First-principles data

Q: What does WC give for Co2Ni3 (space group I4/mmm)?
A: The net magnetic moment is 1.08 μB per atom.

Q: What does r2SCAN+D3(BJ) give for Sc2Al3SiGe (space group P-1) (P-1-type order, 100% pairs of dissimilar atoms)?
A: The density of states within about 0.4 eV of the Fermi level is 0.284 states/eV per atom and the energy relative to the Cm order is 0.698 meV/atom.

Q: What does MACE-MPA-0 (machine-learned potential) give for MgHfPb2O6 (space group F-43m)?
A: The lowest optical phonon at the zone centre (negative if imaginary) is -271.1 cm⁻¹.

Task: estimate the PBEsol result for Ca2BiSbO6 (space group R-3).
Answer: formation energy -2.16 eV per atom

Q: What does TPSS give for Ba2ScBiO6 (space group R-3) (remark: doubtful)?
A: The mean electron effective mass is 0.55 electron masses.

Task: estimate the HSE06 result for Mg2ZrAg (space group I4/mmm) (remark: doubtful: it includes the strain energy of another functional's geometry).
Answer: formation energy -0.03 eV per atom

Q: What does HSE06 give for Ta4NbMo5 (space group P4/mmm)?
A: The calculated band gap is 0.00 eV.

Q: What does PBEsol give for La3Mn2O7 (space group I4/mmm) (remark: doubtful)?
A: The shear modulus (Hill average) is 74.77 GPa, the Young's modulus (Hill average) is 195.0 GPa, the elastic constant C11 is 293.2 GPa, the elastic constant C12 is 90.92 GPa, the elastic constant C13 is 112.1 GPa and the elastic constant C33 is 277.5 GPa.